Relaxed structures from a DFT study of interstitial O near the interface of Al2O3 on Al0.25Ga0.75N(0001)

They can include metastable forms and reference structures, such as a clean host or a free molecule. Learned potentials proposed many of the starting structures, and made any amorphous part.

A periodic cell (Al71Ga56H4N75O80, charge -1, net moment 1 μB), relaxed in r2SCAN:
286
Lattice="11.4785 0 0 -0.4415 11.47 0 -0.3357 -0.4538 23.5157" pbc="T T T"
N 3.484 0.893 0.023
N 5.575 3.181 0.052
N 2.522 4.007 0.13
N 10.942 4.805 0.105
N 7.834 5.499 0.071
N 0.798 10.1 0.065
N 0.348 1.689 0.197
N 8.712 2.404 0.15
N 4.708 6.296 0.194
N 6.917 8.599 0.195
N 6.528 0.167 0.322
N 1.73 7.088 0.278
N 10.034 7.853 0.325
N 3.947 9.337 0.256
N 9.108 10.93 0.332
Al 5.167 1.464 0.73
Ga 2.174 2.184 0.722
Ga 10.464 3.016 0.739
Ga 7.338 3.723 0.69
Ga 4.318 4.47 0.764
Ga 1.21 5.261 0.802
Ga 9.563 6.008 0.804
Ga 6.529 6.768 0.781
Al 3.483 7.578 0.838
Ga 0.348 8.359 0.849
Ga 2.562 10.627 0.759
Ga 10.95 11.343 0.806
Al 8.274 0.724 0.881
Ga 8.661 9.097 0.901
Al 5.659 9.838 0.868
N 5.156 1.388 2.676
N 2.137 2.163 2.699
N 10.494 2.968 2.696
N 7.38 3.725 2.692
N 4.299 4.49 2.729
N 6.505 6.795 2.739
N 3.383 7.556 2.729
N 2.538 10.66 2.723
N 10.932 11.364 2.749
N 8.222 0.679 2.761
N 1.219 5.303 2.758
N 9.59 6.013 2.761
N 0.376 8.302 2.792
N 8.707 9.085 2.82
N 5.645 9.886 2.755
Al 6.484 0.177 3.344
Al 3.428 0.922 3.332
Ga 0.344 1.694 3.341
Ga 5.62 3.19 3.321
Ga 2.529 3.972 3.337
Ga 8.714 2.472 3.354
Ga 10.925 4.745 3.373
Ga 7.811 5.499 3.363
Ga 4.735 6.281 3.357
Al 1.668 7.043 3.372
Ga 10.052 7.801 3.387
Ga 6.934 8.572 3.414
Ga 3.853 9.356 3.356
Ga 0.794 10.108 3.397
Ga 9.145 10.884 3.392
N 6.495 0.161 5.242
N 3.388 0.874 5.246
N 0.281 1.706 5.294
N 8.754 2.463 5.314
N 5.621 3.203 5.281
N 2.515 3.963 5.29
N 10.891 4.695 5.331
N 7.78 5.534 5.32
N 4.775 6.305 5.316
N 1.649 7.03 5.269
N 10.012 7.822 5.341
N 3.821 9.368 5.31
N 0.808 10.109 5.343
N 9.147 10.819 5.344
N 6.965 8.545 5.369
Ga 11.367 -0.101 5.949
Ga 8.258 0.66 5.922
Ga 5.153 1.417 5.904
Ga 2.072 2.163 5.916
Al 10.479 2.944 5.936
Ga 7.388 3.723 5.93
Ga 4.294 4.497 5.889
Ga 1.186 5.25 5.929
Ga 9.571 6.011 5.936
Al 6.504 6.792 5.931
Ga 3.409 7.563 5.94
Ga 0.327 8.31 5.947
Al 8.709 9.067 5.941
Ga 5.611 9.854 5.932
Al 2.532 10.613 5.934
N 10.47 2.879 7.839
N 4.228 4.482 7.824
N 6.505 6.788 7.83
N 8.719 9.068 7.838
N 2.549 10.581 7.835
N -0.083 -0.083 7.898
N 8.254 0.672 7.873
N 5.137 1.429 7.851
N 2.023 2.176 7.876
N 7.408 3.682 7.886
N 1.197 5.218 7.886
N 9.565 5.99 7.881
N 3.415 7.594 7.895
N 0.324 8.288 7.895
N 5.561 9.855 7.883
Al 8.725 2.41 8.443
Ga 5.584 3.227 8.445
Al 2.498 3.936 8.394
Ga 6.473 0.18 8.526
Ga 3.377 0.901 8.51
Al 0.297 1.655 8.514
Ga 10.867 4.698 8.502
Ga 7.793 5.505 8.533
Ga 4.741 6.271 8.474
Ga 1.657 7.019 8.53
Ga 10.031 7.767 8.519
Ga 6.926 8.581 8.467
Al 3.834 9.352 8.503
Ga 0.783 10.071 8.544
Ga 9.174 10.861 8.494
N 2.497 3.896 10.246
N 8.768 2.379 10.313
N 5.54 3.297 10.378
N 4.722 6.207 10.382
N 6.977 8.974 10.377
N 3.833 9.39 10.392
N 9.228 10.874 10.423
N 6.422 0.241 10.487
N 3.357 0.877 10.491
N 0.258 1.637 10.461
N 10.814 4.663 10.458
N 7.778 5.446 10.484
N 1.676 6.984 10.502
N 10.033 7.728 10.464
N 0.827 10.019 10.501
Ga 7.401 3.594 10.892
Al 4.155 4.514 10.947
Ga 1.189 5.152 10.924
Ga 2.016 2.177 10.993
Al 10.426 2.89 11.017
Ga 3.492 7.564 11.027
Ga 8.791 9.12 11.028
Ga 8.272 0.629 11.094
Ga 5.095 1.553 11.065
Al 5.514 9.974 11.092
Al 2.527 10.578 11.133
Ga -0.068 -0.204 11.211
Ga 9.503 5.985 11.196
Ga 0.328 8.227 11.157
Ga 6.327 6.236 11.493
O 3.397 4.723 12.544
O 6.661 7.705 12.529
H 8.345 0.499 12.619
O 7.541 3.142 12.703
O 0.826 4.986 12.725
O 4.81 2.338 12.837
O 3.963 7.451 12.791
O 9.133 9.045 12.833
O 5.207 10.025 12.799
O 1.871 2.468 12.942
O 10.426 2.88 12.854
O 5.777 5.118 12.91
O 2.52 10.79 12.89
O 8.919 6.183 13.02
O 0.236 7.903 13.039
O -0.251 10.791 13.02
Al 3.389 3.207 13.452
Al 0.483 3.471 13.624
Al 6.027 3.513 13.607
Al 8.163 7.782 13.552
Al 5.265 8.385 13.719
Al 8.877 2.826 13.808
Al 4.117 5.904 13.781
Al 0.839 6.398 13.795
Al 10.614 9.245 13.977
Al 3.998 10.831 13.985
Al 1.207 11.161 14.241
O 2.402 6.211 14.647
O 8.731 1.29 14.675
O -0.397 5.603 14.742
O 5.553 0.518 14.782
O 4.27 4.033 14.785
Al 9.307 5.797 14.797
O 6.975 8.615 14.752
O 5.131 6.867 14.902
O 4.256 9.34 14.925
O 9.087 4.019 15.049
O 9.526 7.684 15.01
O 0.499 0.855 15.069
O 6.76 2.97 15.137
O 0.669 9.622 15.113
O 3.157 0.183 15.176
O 9.484 10.234 15.154
Al 10.225 0.466 15.276
O 0.788 3.433 15.361
Al 7.045 1.12 15.462
O 7.539 5.893 15.573
Al 8.001 9.593 15.859
Al 6.494 7.279 16.006
Al 7.547 4.195 16.229
Al 4.483 0.749 16.312
Al -0.141 4.822 16.355
Al 2.351 6.383 16.407
O 7.246 11.046 16.435
Al 0.581 1.994 16.539
Al 4.407 3.983 16.561
Al 4.028 9.065 16.6
O 10.36 1.307 16.797
O 2.502 8.135 16.757
Al 0.988 9.15 16.772
O 9.73 5.761 16.904
Al 9.609 7.535 16.928
O 3.801 2.36 16.985
O 0.793 6.108 17.032
O 7.963 8.241 17.024
O 6.129 1.381 17.061
O 5.973 4.476 17.266
O 3.317 5.194 17.311
O 5.304 7.959 17.251
O 10.814 8.794 17.326
O 4.043 10.679 17.374
O -0.194 3.45 17.553
O 8.522 3.732 17.694
Al 7.145 0.338 17.955
O 1.558 1.378 17.98
Al 9.639 2.409 17.957
O 1.585 9.849 18.36
O 8.505 1.136 18.648
Al 9.085 5.291 18.599
Al 3.244 2.262 18.692
O 9.726 7.183 18.942
Al 5.074 7.605 18.965
Al 10.289 9.228 19
Al 1.542 -0.045 19.094
Al 5.891 4.568 19.076
O 2.114 3.627 19.184
Al 2.927 5.257 19.23
O 8.705 10.054 19.248
Al 4.118 10.618 19.233
O 5.937 10.762 19.155
O -0.613 10.958 19.171
Al 0.293 3.4 19.331
O 3.762 8.766 19.307
O 4.658 5.945 19.359
O 1.713 6.606 19.422
O 3.41 0.579 19.462
O 10.582 2.086 19.487
O 4.778 3.2 19.496
O 10.648 4.872 19.533
Al 1.966 8.409 19.532
Al 9.86 0.415 19.564
O 7.533 5.146 19.6
Al -0.154 6.612 19.701
Al 7.126 9.623 19.732
O 6.509 8.031 19.82
O 0.147 8.477 19.971
O 1.588 -0.312 21.021
O 6.706 2.005 21.213
O 0.557 3.542 21.218
O 3.039 5.044 21.181
O 3.992 10.573 21.208
O 9.299 0.548 21.296
Al 5.209 2.855 21.384
O 5.788 4.672 21.417
O 2.06 8.628 21.363
Al 3.183 0.408 21.55
O 3.414 2.225 21.461
O 8.931 3.775 21.477
Al 7.585 5.052 21.523
O 10.84 6.316 21.475
O 7.238 9.686 21.511
O 8.018 6.849 21.622
O 4.829 7.576 21.611
O 10.024 9.215 21.627
Al 0.482 9.541 21.626
Al 10.595 4.486 21.689
Al 8.324 2.048 21.766
Al 2.243 3.567 21.761
Al 4.466 5.824 21.83
Al 6.628 8.004 21.76
Al 3.683 8.95 21.901
Al 9.631 7.474 22.009
Al 8.749 10.411 22.025
H 0.009 1.21 22.691
H 6.216 -0.308 22.812
H 1.354 6.654 22.772

A periodic cell (Al71Ga56H4N75O80, charge -1, net moment 1 μB), relaxed in r2SCAN:
286
Lattice="11.4785 0 0 -0.4415 11.47 0 -0.3357 -0.4538 23.5157" pbc="T T T"
N 3.487 0.892 0.026
N 5.576 3.186 0.052
N 2.527 4.009 0.123
N 10.947 4.806 0.116
N 7.846 5.503 0.08
N 0.798 10.099 0.069
N 0.352 1.691 0.199
N 8.723 2.406 0.163
N 4.711 6.299 0.203
N 6.92 8.602 0.196
N 6.531 0.172 0.322
N 1.732 7.09 0.28
N 10.04 7.853 0.336
N 3.947 9.337 0.259
N 9.111 10.93 0.334
Al 5.168 1.464 0.731
Ga 2.178 2.188 0.72
Ga 7.348 3.727 0.693
Ga 10.474 3.018 0.75
Ga 4.316 4.476 0.766
Ga 1.217 5.261 0.802
Ga 9.571 6.009 0.814
Ga 6.536 6.77 0.782
Al 3.484 7.581 0.841
Ga 2.562 10.629 0.76
Ga 10.952 11.347 0.807
Al 8.279 0.726 0.882
Ga 0.352 8.361 0.854
Ga 8.664 9.1 0.903
Al 5.661 9.843 0.863
N 5.158 1.396 2.675
N 2.138 2.172 2.699
N 10.502 2.975 2.705
N 7.385 3.73 2.691
N 4.301 4.495 2.727
N 6.51 6.802 2.738
N 3.384 7.561 2.73
N 5.648 9.896 2.749
N 2.538 10.67 2.722
N 8.227 0.686 2.761
N 1.225 5.308 2.758
N 9.599 6.018 2.769
N 0.381 8.309 2.796
N 8.713 9.094 2.82
N 10.935 11.375 2.751
Al 6.489 0.186 3.34
Al 3.427 0.934 3.332
Ga 5.624 3.198 3.318
Ga 2.532 3.979 3.34
Ga 3.855 9.365 3.344
Ga 0.349 1.702 3.353
Ga 8.721 2.479 3.353
Ga 10.936 4.75 3.382
Ga 7.818 5.506 3.36
Ga 4.738 6.287 3.351
Al 1.669 7.047 3.373
Ga 10.056 7.81 3.386
Ga 6.939 8.581 3.406
Ga 0.794 10.118 3.396
Ga 9.149 10.894 3.394
N 6.503 0.176 5.237
N 3.382 0.893 5.247
N 0.287 1.721 5.309
N 8.763 2.477 5.31
N 5.625 3.215 5.274
N 2.521 3.976 5.291
N 10.904 4.704 5.341
N 7.791 5.545 5.312
N 4.777 6.314 5.307
N 1.645 7.034 5.269
N 10.015 7.837 5.337
N 3.82 9.383 5.294
N 0.804 10.123 5.341
N 9.151 10.836 5.345
N 6.971 8.558 5.356
Ga 8.266 0.681 5.925
Ga 5.155 1.428 5.89
Ga 2.073 2.189 5.936
Ga 7.396 3.734 5.918
Ga 4.298 4.506 5.886
Ga 1.198 5.255 5.949
Ga 9.583 6.024 5.928
Al 6.51 6.804 5.913
Ga 3.408 7.577 5.915
Ga 0.328 8.322 5.939
Al 8.714 9.084 5.935
Ga 5.613 9.863 5.911
Al 2.531 10.626 5.919
Ga 11.367 -0.084 5.959
Al 10.48 2.958 5.951
N 5.136 1.44 7.832
N 4.239 4.492 7.822
N 6.51 6.802 7.799
N 8.728 9.094 7.83
N 2.543 10.593 7.814
N -0.085 -0.058 7.913
N 8.264 0.705 7.879
N 2.024 2.219 7.906
N 10.465 2.902 7.861
N 7.415 3.699 7.867
N 1.218 5.223 7.919
N 9.588 6.007 7.868
N 3.407 7.612 7.863
N 0.325 8.305 7.885
N 5.56 9.864 7.853
Ga 5.602 3.231 8.428
Ga 4.734 6.293 8.421
Ga 6.477 0.184 8.484
Ga 3.37 0.914 8.485
Al 0.294 1.683 8.539
Al 8.715 2.447 8.478
Al 2.536 3.963 8.461
Ga 10.877 4.716 8.517
Ga 7.811 5.519 8.487
Ga 1.658 7.043 8.518
Ga 10.033 7.787 8.514
Ga 6.936 8.612 8.45
Al 3.832 9.364 8.469
Ga 0.781 10.087 8.53
Ga 9.168 10.882 8.505
N 5.566 3.262 10.348
N 4.74 6.264 10.334
N 6.433 0.193 10.426
N 3.335 0.876 10.437
N 8.727 2.465 10.363
N 2.598 3.961 10.357
N 7.778 5.535 10.435
N 6.907 8.694 10.383
N 3.828 9.392 10.36
N 9.183 10.882 10.449
N 0.251 1.673 10.482
N 10.837 4.691 10.487
N 1.671 7.011 10.489
N 10.035 7.753 10.456
N 0.817 10.033 10.487
Ga 1.201 5.183 10.906
Ga 5.103 1.498 10.995
Ga 2.044 2.206 11.017
Ga 7.346 3.714 10.952
Al 4.323 4.536 10.965
Ga 6.466 6.862 10.985
Ga 3.476 7.575 11.012
Ga 8.721 9.104 11.005
Al 5.559 9.914 10.989
Ga 8.235 0.675 11.074
Al 10.408 2.925 11.066
Al 2.526 10.588 11.076
Ga -0.088 -0.197 11.189
Ga 9.506 6.01 11.196
Ga 0.317 8.244 11.151
H 8.211 0.641 12.605
O 4.572 4.676 12.699
O 1.13 4.947 12.733
O 6.567 7.378 12.746
O 5.287 9.974 12.723
O 4.749 1.912 12.792
O 7.26 3.414 12.78
O 3.893 7.459 12.799
O 9.066 8.965 12.819
O 1.821 2.336 12.939
O 10.357 2.982 12.886
O 2.548 10.791 12.85
O 8.974 6.14 13.029
O 0.238 7.851 13.037
O -0.263 10.698 12.989
Al 0.504 3.498 13.643
Al 8.127 7.684 13.57
Al 5.587 3.422 13.738
Al 5.284 8.393 13.691
Al 3.288 1.936 13.844
Al 8.665 2.9 13.813
Al 0.878 6.358 13.79
Al 4.101 6.014 13.896
Al 4.112 10.833 13.859
Al 10.566 9.157 13.965
Al 1.129 11.079 14.177
O 8.721 1.286 14.603
O -0.364 5.441 14.638
O 2.438 6.169 14.666
O 5.588 0.42 14.849
Al 9.34 5.755 14.814
O 7.014 8.659 14.753
O 3.139 0.498 14.936
O 4.083 3.034 14.901
O 4.191 9.395 14.86
O 5.003 4.883 15.036
O 5.095 7.079 14.974
O 9.604 7.65 15.001
O 0.491 0.789 15.062
O 6.78 2.894 15.098
O 9.029 4.017 15.082
O 0.737 9.587 15.116
O 9.516 10.227 15.119
Al 10.204 0.48 15.233
O 0.802 3.359 15.38
Al 7.083 1.099 15.46
O 7.527 5.93 15.594
Al 8.05 9.608 15.851
Al 6.545 7.355 16.041
Al 7.485 4.181 16.222
Al -0.11 4.768 16.333
Al 4.545 0.818 16.366
Al 2.386 6.349 16.433
O 7.317 11.057 16.446
Al 4.418 3.906 16.51
Al 4.048 9.064 16.544
Al 0.572 1.945 16.553
O 10.325 1.319 16.76
O 2.547 8.106 16.755
Al 1.011 9.1 16.782
O 9.767 5.737 16.856
O 0.778 6.136 16.924
Al 9.652 7.51 16.924
O 8.014 8.249 17.007
O 6.179 1.369 17.066
O 3.852 2.3 17.197
O 5.988 4.356 17.342
O 3.297 5.121 17.324
O 5.347 8.035 17.278
O 10.827 8.792 17.324
O 3.972 10.694 17.317
O -0.172 3.436 17.566
O 8.534 3.733 17.687
Al 7.181 0.325 17.962
O 1.51 1.319 17.977
Al 9.64 2.406 17.956
O 1.585 9.814 18.37
Al 9.093 5.265 18.577
O 8.514 1.134 18.675
Al 3.328 2.267 18.857
O 9.733 7.154 18.905
Al 5.075 7.603 18.971
Al 10.282 9.214 18.997
Al 1.532 -0.068 19.091
Al 5.91 4.542 19.107
O 5.915 10.736 19.116
Al 2.938 5.235 19.229
O 8.692 10.04 19.247
Al 4.095 10.594 19.21
O -0.621 10.93 19.191
Al 0.3 3.377 19.342
O 2.127 3.593 19.253
O 4.665 5.935 19.346
O 3.754 8.752 19.313
O 1.7 6.58 19.386
O 3.399 0.542 19.497
O 10.587 2.072 19.489
O 10.656 4.86 19.526
Al 1.959 8.384 19.541
Al 9.867 0.409 19.579
O 4.81 3.192 19.607
O 7.554 5.139 19.616
Al -0.165 6.593 19.708
Al 7.112 9.619 19.734
O 6.51 8.022 19.83
O 0.134 8.45 19.975
O 1.581 -0.335 21.03
O 0.546 3.53 21.235
O 3.042 5.054 21.188
O 3.995 10.553 21.215
O 9.311 0.543 21.309
O 6.715 1.986 21.253
Al 5.23 2.853 21.449
O 5.806 4.687 21.446
O 2.052 8.6 21.368
O 3.401 2.207 21.459
O 8.937 3.769 21.489
Al 7.599 5.058 21.528
O 10.83 6.305 21.477
O 7.228 9.694 21.512
Al 3.18 0.384 21.55
O 8.023 6.856 21.63
O 4.83 7.572 21.615
O 10.02 9.206 21.633
Al 0.476 9.528 21.631
Al 2.24 3.566 21.748
Al 10.595 4.477 21.704
Al 8.339 2.044 21.781
Al 4.472 5.823 21.842
Al 6.628 8.005 21.764
Al 3.678 8.938 21.903
Al 9.633 7.47 22.022
Al 8.746 10.405 22.028
H 0.009 1.215 22.692
H 6.221 -0.3 22.811
H 1.359 6.657 22.775

A periodic cell (Al71Ga56H4N75O80, charge -1, net moment 1 μB), relaxed in r2SCAN:
286
Lattice="11.4785 0 0 -0.4415 11.47 0 -0.3357 -0.4538 23.5157" pbc="T T T"
N 3.484 0.893 0.023
N 5.575 3.182 0.046
N 8.713 2.403 0.15
N 2.523 4.006 0.128
N 10.942 4.803 0.106
N 7.835 5.499 0.069
N 0.798 10.1 0.067
N 0.348 1.69 0.197
N 4.707 6.294 0.196
N 6.916 8.6 0.195
N 6.528 0.169 0.319
N 1.729 7.089 0.276
N 10.035 7.853 0.33
N 3.945 9.335 0.255
N 9.109 10.931 0.335
Al 5.166 1.465 0.729
Ga 2.174 2.185 0.723
Ga 10.465 3.016 0.742
Ga 7.339 3.724 0.688
Ga 4.317 4.47 0.765
Ga 1.21 5.261 0.8
Ga 9.563 6.008 0.805
Ga 6.53 6.769 0.781
Al 3.482 7.579 0.838
Ga 2.562 10.629 0.759
Ga 10.951 11.346 0.809
Al 8.274 0.725 0.88
Ga 0.348 8.361 0.851
Ga 8.661 9.1 0.903
Al 5.658 9.842 0.864
N 5.154 1.397 2.673
N 2.135 2.172 2.699
N 10.494 2.975 2.697
N 7.38 3.732 2.688
N 4.298 4.496 2.726
N 6.504 6.804 2.736
N 3.381 7.564 2.727
N 5.644 9.898 2.75
N 2.536 10.671 2.721
N 8.221 0.687 2.759
N 1.219 5.31 2.754
N 9.591 6.02 2.76
N 0.376 8.313 2.792
N 8.706 9.095 2.818
N 10.931 11.374 2.75
Al 6.483 0.188 3.344
Al 3.426 0.934 3.334
Ga 0.343 1.703 3.347
Ga 5.62 3.198 3.32
Ga 2.529 3.981 3.337
Ga 3.852 9.368 3.35
Ga 8.714 2.48 3.353
Ga 10.927 4.752 3.373
Ga 7.811 5.507 3.359
Ga 4.733 6.289 3.352
Al 1.665 7.052 3.369
Ga 10.051 7.812 3.383
Ga 6.933 8.583 3.409
Ga 0.792 10.12 3.397
Ga 9.143 10.896 3.394
N 6.495 0.181 5.242
N 3.385 0.894 5.248
N 0.28 1.722 5.3
N 8.754 2.478 5.311
N 5.62 3.217 5.276
N 2.515 3.978 5.289
N 10.894 4.708 5.329
N 7.782 5.549 5.311
N 4.771 6.32 5.306
N 1.641 7.045 5.263
N 10.009 7.842 5.333
N 3.816 9.39 5.3
N 0.803 10.129 5.342
N 9.143 10.839 5.344
N 6.962 8.564 5.358
Ga 8.257 0.681 5.93
Ga 5.152 1.434 5.907
Ga 2.069 2.183 5.924
Al 10.475 2.96 5.94
Ga 7.388 3.739 5.922
Ga 4.295 4.512 5.883
Ga 1.188 5.265 5.93
Ga 9.575 6.03 5.922
Al 6.503 6.81 5.919
Ga 3.404 7.584 5.919
Ga 0.322 8.329 5.941
Al 8.706 9.087 5.938
Ga 5.608 9.872 5.926
Al 2.528 10.633 5.931
Ga 11.361 -0.083 5.957
N 10.463 2.902 7.845
N 4.233 4.502 7.818
N 6.5 6.811 7.805
N 8.717 9.096 7.83
N 2.541 10.609 7.83
N -0.093 -0.058 7.907
N 8.252 0.703 7.885
N 5.134 1.454 7.857
N 2.018 2.207 7.888
N 7.408 3.705 7.874
N 1.204 5.239 7.89
N 9.578 6.016 7.86
N 3.404 7.627 7.866
N 0.318 8.317 7.886
N 5.554 9.882 7.869
Ga 5.593 3.25 8.448
Al 2.512 3.963 8.409
Ga 4.725 6.304 8.428
Ga 6.47 0.196 8.523
Ga 3.371 0.927 8.513
Al 0.29 1.68 8.524
Al 8.715 2.445 8.462
Ga 10.868 4.721 8.494
Ga 7.805 5.53 8.489
Ga 1.653 7.054 8.511
Ga 10.025 7.795 8.514
Ga 6.926 8.622 8.47
Al 3.828 9.378 8.489
Ga 0.777 10.098 8.543
Ga 9.163 10.88 8.509
N 8.74 2.456 10.338
N 2.549 3.95 10.27
N 4.726 6.282 10.345
N 5.558 3.311 10.384
N 7.778 5.541 10.439
N 6.892 8.706 10.396
N 3.822 9.415 10.377
N 9.185 10.875 10.446
N 6.423 0.224 10.485
N 3.346 0.908 10.49
N 0.247 1.663 10.469
N 10.825 4.691 10.454
N 1.668 7.026 10.481
N 10.028 7.76 10.457
N 0.818 10.049 10.5
Ga 7.377 3.718 10.935
Al 4.256 4.576 10.945
Ga 1.195 5.192 10.872
Ga 5.101 1.552 11.049
Ga 2.011 2.222 11
Al 10.42 2.925 11.028
Ga 6.455 6.853 11.019
Ga 3.468 7.602 11.024
Ga 8.708 9.106 11.02
Ga 8.254 0.678 11.085
Ga 0.312 8.257 11.144
Al 5.547 9.925 11.05
Al 2.525 10.604 11.121
Ga -0.095 -0.197 11.215
Ga 9.512 6.012 11.185
H 8.329 0.609 12.615
O 3.506 4.676 12.584
O 7.499 3.233 12.745
O 0.971 5.033 12.688
O 6.615 7.45 12.742
O 4.789 2.259 12.846
O 3.918 7.467 12.802
O 9.083 8.988 12.836
O 5.249 9.965 12.774
O 1.827 2.514 12.942
O 10.418 2.951 12.863
O 5.558 5.02 12.915
O 2.535 10.774 12.883
O 8.984 6.13 13.02
O 0.224 7.898 13.033
O -0.265 10.768 13.023
Al 3.372 3.113 13.499
Al 8.163 7.694 13.587
Al 5.962 3.417 13.672
Al 0.451 3.601 13.662
Al 5.291 8.347 13.73
Al 8.86 2.814 13.803
Al 4.08 5.964 13.811
Al 0.847 6.412 13.787
Al 10.595 9.219 13.963
Al 4.029 10.802 13.964
Al 1.218 11.125 14.243
O -0.361 5.424 14.647
O 8.743 1.263 14.666
O 2.406 6.196 14.65
O 5.582 0.479 14.784
O 4.247 3.89 14.837
Al 9.337 5.732 14.797
O 6.985 8.588 14.795
O 4.278 9.322 14.92
O 5.091 6.836 14.97
O 9.585 7.612 15.008
O 0.516 0.801 15.096
O 9.081 3.969 15.078
O 0.685 9.583 15.104
O 3.179 0.172 15.161
O 6.768 2.921 15.165
O 9.488 10.196 15.159
Al 10.237 0.435 15.276
O 0.841 3.39 15.385
Al 7.068 1.076 15.477
O 7.539 5.861 15.553
Al 8.01 9.564 15.884
Al 6.504 7.251 16.024
Al 7.549 4.166 16.237
Al 4.495 0.718 16.316
Al -0.108 4.776 16.351
Al 2.377 6.373 16.411
Al 0.599 1.956 16.545
O 7.271 11.023 16.46
Al 4.397 3.931 16.597
Al 4.053 9.046 16.596
O 10.363 1.293 16.793
O 2.53 8.12 16.762
Al 1.003 9.122 16.766
O 9.758 5.715 16.867
O 0.778 6.139 16.937
Al 9.649 7.494 16.92
O 3.807 2.309 17.029
O 8.001 8.194 17.028
O 6.135 1.346 17.067
O 5.971 4.452 17.273
O 3.299 5.159 17.322
O 5.331 7.959 17.272
O 10.827 8.777 17.324
O 4.046 10.654 17.38
O -0.177 3.429 17.562
O 8.527 3.716 17.707
Al 7.152 0.319 17.972
O 1.557 1.356 18.001
Al 9.648 2.392 17.958
O 1.585 9.825 18.363
Al 9.098 5.271 18.592
O 8.511 1.123 18.657
Al 3.248 2.235 18.724
O 9.738 7.135 18.913
Al 5.078 7.593 18.977
Al 10.297 9.221 18.986
Al 1.546 -0.069 19.101
Al 5.897 4.557 19.085
O 2.118 3.605 19.205
Al 2.931 5.237 19.24
O 8.709 10.034 19.244
Al 4.121 10.595 19.24
O 5.94 10.743 19.166
O -0.611 10.943 19.174
Al 0.299 3.376 19.342
O 3.76 8.746 19.321
O 4.658 5.932 19.355
O 1.7 6.582 19.395
O 3.414 0.552 19.477
O 10.586 2.069 19.492
O 4.781 3.191 19.508
O 10.657 4.851 19.535
Al 1.961 8.388 19.531
Al 9.864 0.401 19.57
O 7.54 5.138 19.599
Al -0.159 6.594 19.71
Al 7.132 9.606 19.738
O 6.513 8.016 19.831
O 0.137 8.455 19.97
O 1.589 -0.33 21.025
O 6.707 1.994 21.215
O 0.555 3.526 21.228
O 3.038 5.041 21.183
O 3.993 10.556 21.216
O 9.301 0.538 21.298
Al 5.213 2.847 21.395
O 5.791 4.668 21.415
O 2.053 8.604 21.362
O 3.413 2.214 21.458
O 8.931 3.767 21.477
Al 7.589 5.049 21.522
O 10.834 6.305 21.477
O 7.245 9.678 21.515
Al 3.185 0.394 21.552
O 8.022 6.844 21.623
O 4.83 7.566 21.613
O 10.027 9.207 21.633
Al 0.48 9.528 21.631
Al 10.595 4.473 21.694
Al 8.326 2.041 21.767
Al 2.243 3.559 21.761
Al 4.468 5.816 21.836
Al 6.629 7.998 21.767
Al 3.678 8.935 21.9
Al 9.632 7.469 22.017
Al 8.752 10.405 22.031
H 0.008 1.212 22.69
H 6.216 -0.304 22.808
H 1.353 6.656 22.771
